Computed values

## Hf₀.₅Zr₀.₅O₂ (polar orthorhombic Pca2₁) doped with Ca on 9.38% of the cation sublattice and charge-balanced by vacancies on 4.69% of O sites, stress-free, one quasi-random Zr15Hf14Ca3O61 cell, uniform polarization reversal with the polar and spacer layers swapping roles
r²SCAN results
remark: not checked against measurements; a more distorted form of the stress-free polar phase is lower; includes an atom's hop to another site
E_reversed − E_initial (dopants fixed in place): -3.3 meV per formula unit
c-axis spontaneous polarization, half the polarization change on switching: 36.2 μC cm⁻²

## the FeB-type TiSi(010) / 7.7 O atoms per nm² / FeB-type TiSi(010) junction, listed from the bottom up, close-packed rows parallel
r²SCAN results
remark: an idealized interface
σ_Bader(O): -10.4 e/nm²

## Ge(111)-Cl surface, reaction H(g) + Cl* → HCl(g) (abstraction by a radical) at a surface Ge atom, 1.25 nm² cell
RPBE//r²SCAN+rVV10 results
remark: not checked against measurements
ΔE_ads before reaction (negative if bound): 0.02 eV
ΔE_rxn from the separated reactants to the separated products: -1.37 eV
pre-desorption reaction energy, from separated reactants to adsorbed products: -1.29 eV
energy of desorption of the gaseous product: -0.07 eV

## freestanding (001)-oriented monoclinic Hf₀.₅Zr₀.₅O₂ (P21/c) thin film with a thickness of 8 cation layers, Hf and Zr in alternate planes, with 2 H2O taken up on each face per 27 Å² cell
r²SCAN+rVV10 results
remark: not checked against measurements; sensitive to the arrangement of H
mean bond length of oxygen with 2 cation neighbours on the face of lower vacuum level E_vac: 2.04 Å
average Bader charge of O bonded to 2 cations at the surface with the lower vacuum level: -1.28 e
mean bond length of oxygen with 3 cation neighbours on the face of lower vacuum level E_vac: 2.10 Å
average Bader charge of O bonded to 3 cations at the surface with the lower vacuum level: -1.31 e
mean bond length of oxygen with 4 cation neighbours on the face of lower vacuum level E_vac: 2.21 Å
average Bader charge of O bonded to 4 cations at the surface with the lower vacuum level: -1.35 e

## Ga₅Zr₃ (space group Cmcm, no. 63), r2SCAN structure, axes b < a < c
LAK results
areal ballistic conductance for transport normal to the (001) plane: 0.351 ×10¹⁵ S/m²
areal ballistic conductance for transport normal to the (100) plane: 0.313 ×10¹⁵ S/m²
areal ballistic conductance for transport normal to the (010) plane: 0.309 ×10¹⁵ S/m²
areal ballistic conductance for transport normal to the (110) plane: 0.311 ×10¹⁵ S/m²
areal ballistic conductance for transport normal to the (101) plane: 0.335 ×10¹⁵ S/m²
areal ballistic conductance for transport normal to the (011) plane: 0.334 ×10¹⁵ S/m²

## a-InGaZnO₄ model prepared by cooling at 3 K/ps, Zn atom (neighbours O at 1.85, 1.87 and 2.00 Å; nearest metal Ga at 3.04 Å; 2.22 Å from the defect) at an O vacancy (charge +2; the missing O was bonded to 1 In, 1 Ga and 2 Zn; nearest metals Zn at 2.2 Å, In at 2.5 Å, Ga at 2.7 Å, Zn at 3.0 Å and In at 3.5 Å)
LAK ΔSCF on r²SCAN geometries results
remark: not checked against measurements; a learned potential made the glass; includes a lasting rearrangement of the glass; without the cell's charged background, about 0.2 eV higher per unit of positive charge
XPS chemical shift ΔEb of the Zn 2p level relative to its mean in the defect-free film: 1.05 eV

## gas-phase reaction H2O + cyclo[NHSiH2NHSiH2] → NH2SiH2NHSiH2OH, second reactant: a molecular model of a silazane ring of two Si; surface modeled: silicon nitride
PBE0-D3(BJ)//ωB97X-D3(BJ) results
remark: not checked against measurements; a structure keeps a stray imaginary mode
ΔH‡(298 K) relative to separated reactants on the singlet surface: 44.0 kJ mol⁻¹

## V_O–N complex near the a-HfO₂/a-InGa₃Zn₂O₈ interface, 2.5 Å into the amorphous InGa3Zn2O8 from interface 1
r²SCAN results
remark: one site in one model; a metastable level in HSE06; the glass itself may hold the carrier; includes a wider rearrangement of the stack; its depth differs with its charge; the same calculation in HSE06 missed its lab check
(+4/+3) charge transition level above the VBM of amorphous InGa₃Zn₂O₈: 1.49 eV

## gaseous HOPO2OH
ωB97M-V//ωB97X-D3(BJ) results
remark: not checked against measurements
adiabatic ionization energy (AIE): 10.57 eV

## the gas-phase dissociative ionization e⁻ + SnCl2(NHMe2) → SnCl2 + HNMe2⁺ + 2 e⁻
ωB97M-V//ωB97X-D3(BJ) results
remark: not checked against measurements
thermochemical threshold at 0 K: 9.35 eV

## AlFCl⁻ formation by gas-phase elimination of atomic Cl from AlFCl₂⁻
ωB97M-V//ωB97X-D3(BJ) results
remark: not checked against measurements
E_diss at 0 K: 3.86 eV

## amorphous In-Ga-Zn-O (In:Ga:Zn = 2:3:1), O atom (of a hydroxyl; neighbours In at 2.18 Å (which has 6 O), In at 2.35 Å (6 O), In at 2.36 Å (6 O); H at 0.974 Å; 0.97 Å from the defect) at interstitial H (charge +1; as a hydroxyl; nearest metals In at 2.7 Å, In at 2.8 Å, In at 2.9 Å, In at 2.9 Å and In at 3.0 Å)
r²SCAN ΔSCF results
remark: a learned potential made the glass; without the cell's charged background, about 0.2 eV higher per unit of positive charge
XPS chemical shift ΔEb of the O 1s level relative to its mean in the defect-free film: 1.45 eV

## Al–Y pair (neutral atoms, isolated), lowest electronic state found, relative to the separate atoms
scalar-relativistic CCSD(T) results
remark: not checked against measurements
two-body interaction energy at 1.2 Å separation: 50.15 eV
two-body interaction energy at 1.3 Å separation: 33.66 eV
two-body interaction energy at 1.4 Å separation: 22.70 eV
two-body interaction energy at 1.5 Å separation: 15.45 eV
two-body interaction energy at 1.6 Å separation: 10.62 eV
two-body interaction energy at 1.8 Å separation: 5.089 eV

## a free-standing (010) film of 6 cation layers cut from polar orthorhombic (Pca21) ZrO2, polar axis c, with 2 × (O replaced by NH) on each face per 27 Å² cell
r²SCAN+rVV10 results
remark: the same calculation in HSE06 missed its lab check; sensitive to the arrangement of H; the k-mesh can miss a band edge
IP (bulk VBM, average of both sides): 6.19 eV

## GaAs, zinc diffusing interstitially, path: the lowest for long-range travel, charge +2
GGA-PBEsol results
activation barrier for hopping: 0.41 eV

## c-BP, magnesium at the boron position (Mg_B), charge -1, no free-carrier scattering, 1e20 defects/cm³
HSE06 (partly with r²SCAN force constants) + T-matrix and Boltzmann transport results
remark: the same calculation in r2SCAN missed its lab check on dopants that give free carriers
κ_lat at 300 K with boundary scattering (L = 20 nm): 26.2 W/(m K)
κ_lat at 300 K with boundary scattering (L = 100 nm): 55.8 W/(m K)
κ_lat at 300 K with boundary scattering (L = 1000 nm): 94.5 W/(m K)

## pristine Si₀.₅Ge₀.₅(100) with tilted dimers in a p(2×2) arrangement, reaction GeH4 → GeH3* + H*, 1.22 nm² cell
rev-vdW-DF2//r²SCAN+rVV10 results
remark: not checked against measurements; one random arrangement of the alloy
reaction energy from the separated reactants to the adsorbed products: -1.51 eV

## the reaction PtF3* → PtF2* + F* on Si-terminated PtSi(011) (axes b < a < c)
rev-vdW-DF2 results
remark: this method missed its lab check
barrier height from the adsorbed reactant to the transition state: 0.01 eV

## clean TiSi₂(001) with the C54 structure, reaction C4H10O3P* → C4H9* + HO3P* at a full inhibitor layer of butylphosphonic acid (bound by BuPO3H2 → PC4H10O3* + H*; 3.8 per nm²), 1.57 nm² cell
transition-state theory on r²SCAN+rVV10 results
remark: this method missed its lab check on layers' densities and losses; faster ways of decomposing weren't searched; the product can fall back, so it assumes a further step that takes 1 s; the products may lie far above their lowest places; the slab has a lower form; with estimated vibrations
log₁₀ of the net reaction rate per surface site (s⁻¹) at 150 °C, side reactions ignored: -28.9
log₁₀ of the net reaction rate per surface site (s⁻¹) at 250 °C, side reactions ignored: -23.3
log₁₀ of the net reaction rate per surface site (s⁻¹) at 350 °C, side reactions ignored: -19.6
log₁₀ of the net reaction rate per surface site (s⁻¹) at 450 °C, side reactions ignored: -16.9

## polar dissociation of an isolated CuClBr molecule to CuBr⁺ and Cl⁻ by electron impact
r²SCAN-D4//ωB97X-D3(BJ) results
remark: not checked against measurements
thermochemical threshold at 0 K: 9.04 eV

## aqueous-phase scission of the silicon–oxygen bond in Si(OH)₃-OSi(OH)F₂ (a molecular model for SiO₂) by HF, 3 further explicit waters, etchant at 1 mol/L, associative path
LC-ωPBE-D3(BJ)/SMD//B3LYP-D4 results
remark: this method missed its lab check; the change with temperature is unreliable
decadic logarithm of the Eyring–Polanyi rate per bond in s⁻¹ at 80 °C with etchant at 1 mol dm⁻³: 5.3

## tetragonal (P42/nmc) HfO2 with Ce on 12.5% of the cation sites, with the dopants filling adjacent cation planes in turn, normal to the polar phase's c axis, stress-free, Hf28Ce4O64 cell
r²SCAN+rVV10 results
remark: not checked against measurements; the tetragonal cell is distorted, and is tetragonal only on average
calculated band gap Eg (counting any defect levels): 2.27 eV

## wurtzite-structure AlN with 8.33% of its cation sites occupied by Lu, (0001) film at 0% biaxial strain, one quasi-random Al44Lu4N48 cell
GGA-PBEsol results
remark: the same calculation in r2SCAN+rVV10 missed its lab check
optical dielectric constant normal to the c-axis: 4.80
high-frequency dielectric constant parallel to the c axis: 5.03

## metal-insulator-metal stack (amorphous SiO₂, TaN(001) electrodes, O excess of 4.0 atoms/nm²), Ta atom (bonded to 6 N at 2.15 to 2.23 Å and 1 Ta at 2.73 Å; 2.3 Å into the electrode from the electrode's outer plane) in a stack
r²SCAN results
remark: one small model of the interface
tantalum net charge from Bader partitioning of the ground-state density: 1.84 e